single Cu atom adsorbed at an A-type, square-microfaceted step of Ir(111)
functional: transition-state theory on RPBE with r2SCAN+rVV10's prefactor
remark: the same calculation in r2SCAN+rVV10 missed its lab check on barriers
rate per path of hopping along the step's foot (25 °C): 2600 s⁻¹
rate per path of hopping along the step's foot (100 °C): 200000 s⁻¹
rate per path of hopping along the step's foot (250 °C): 2.9e+07 s⁻¹
rate per path of hopping along the step's foot (400 °C): 4.6e+08 s⁻¹

single Al adatom at a close-packed step on the Cu(100) surface
functional: transition-state theory on r2SCAN+rVV10
remark: this method missed its lab check on barriers
rate per path of hopping along the step's foot (25 °C): 5.3e+06 s⁻¹
rate per path of hopping along the step's foot (100 °C): 8.5e+07 s⁻¹
rate per path of hopping along the step's foot (250 °C): 2e+09 s⁻¹
rate per path of hopping along the step's foot (400 °C): 1.2e+10 s⁻¹